formula; symmetry; system; method; remark; result
TiV2C2; Immm; (011) surface, ending in V over C; r²SCAN; -; isotropic surface stress f (tensile positive) 1.8 N/m
orthorhombic Zn2BeO3; Imm2; O vacancy (V_O), site 2b at 0 0.5 0.3, in the growth that favours it most; r2SCAN with HSE06 band edges; further charges may be stable; "defect formation energy at the valence band maximum (q = +2) -2.81 eV; defect formation energy at the valence band maximum (q = +1) -0.77 eV; defect formation energy at the valence band maximum (q = 0) 1.37 eV"
ilmenite-type ZnSnO3; R-3; (0001) surface, ending in Zn over 3 O, from the bulk band edges; HSE06; -; ionization potential 7.85 eV
tetragonal BaCdSbF(1 0 1) surface; P4/nmm; terminated by Ba over CdF, from the bulk band edges; r2SCAN+rVV10; -; CBM depth below vacuum 2.18 eV